Calculated properties

compound	case	functional	remark	result
unsupported (111) nanosheet comprising 5 cationic layers of orthorhombic Pca21-HfO<sub>2</sub>	polar axis c, in-plane lattice relaxed, with areas as cut, bare	r²SCAN+rVV10	not checked against measurements	polar displacement in the film's middle as a share of the bulk's (along the bulk's direction) 77 %; polar displacement of the cations relative to the anions in the film's middle (in-plane magnitude) 0.222 Å; polar displacement of the cations relative to the anions in the film's middle (toward the positive face) 0.068 Å
gas-phase reaction In(OiPr) → In + OiPr	-	PBE0-D3(BJ)	-	In-O distance to the leaving ligand in the reactant 2.012 Å; total Wiberg-Mayer bond order to the leaving ligand 0.88; relaxed force constant of the bond that breaks 217 N/m; Bader charge on the leaving ligand in the reactant -0.70 e; electronic dissociation energy to unrelaxed fragments 351 kJ/mol